Calculated properties

Task: estimate the DFT-r2SCAN result for Zr₁₁Co₄In₉ (Cmmm).
Answer: heat of formation -0.41 eV per atom

Q: What does DFT-r2SCAN give for YNi₄Cd (F4̄3m)?
A: The Re εr at 633 nm wavelength is -12 and the imaginary part of the dielectric function at 633 nm is 18.

Task: estimate the r2SCAN+U+rVV10 result for NH₄Fe(HPO₃)₂ (P6₃mc).
Answer: CBM effective mass 7.00 m_0

Task: estimate the DFT-r2SCAN result for Sr₆Zn₅ (Immm) (remark: metallic, and in good metals electrons carry most of the heat).
Answer: B/G ratio 1.52, vl 3.36 km s⁻¹, transverse wave speed cT 1.99 km s⁻¹, average acoustic velocity 2.21 km s⁻¹, Debye temperature TD 207 K and κph,min 0.41 W/mK

Q: What does r2SCAN+U shifted to the HSE06 gap give for TlCeCu2F8 (I422)?
A: The ordinary refractive index at 589 nm is 1.37 and the refractive index at 589 nm for light polarized along c is 0.86.

Q: What does r2SCAN+rVV10 give for Tl₃MnSe₄ (I4̄3m)?
A: The magnetization M is 0.25 μB per atom.

Task: estimate the r2SCAN+U result for BiCoRhO₆ (P312).
Answer: unscreened free-carrier plasma energy ħω_p 2.10 eV, lowest principal unscreened plasma frequency 1.58 eV, position of the lowest plasmon resonance 1.76 eV, optical transparency window width ΔE above the plasmon 0.00 eV, fraction of incident sunlight absorbed by an opaque specimen 61 % and daylight transmission at 10 nm thickness 70 %

Q: What does DFT-r2SCAN give for Ba₄In₂P (I4/mmm)?
A: The magnetic polarization J is 0.012 T and the spin polarisation at the Fermi level is -47 %.

Q: What does DFT-r2SCAN give for Ba₃Pd₄Sn₄ (Immm)?
A: The ratio of absorption cross-section to particle volume for a small sphere suspended in water at wavelengths of 400 to 700 nm is 35 μm²/μm³ and the ratio of absorption cross-section to particle volume for a small sphere suspended in water at wavelengths of 700 to 1350 nm is 6.1 μm²/μm³.

Q: What does DFT-r2SCAN give for Y₂RuPtC (P4/mmm)?
A: The absorptive part of the interband relative permittivity at 3 eV is 10 and the absorptive part of the interband relative permittivity at 5 eV is 6.9.

Q: What does DFT-r2SCAN give for La6CoPdPt2 (R3)?
A: The density of states at the Fermi level with spin-orbit coupling is 0.74 per eV per atom.

Task: estimate the r2SCAN+rVV10 result for RbOsCl₆ (R3̄m).
Answer: minimum Os–Cl interatomic distance 2.31 Å and minimum Rb–Cl interatomic distance 3.41 Å